Calculated properties

formula & space group & system & method & E_vac − E_VBM [eV] \\
\hline
(11-20) AsGa5P4 surface & R3m, no. 160 & 5.9 Å film & DFT-r2SCAN & 5.56 \\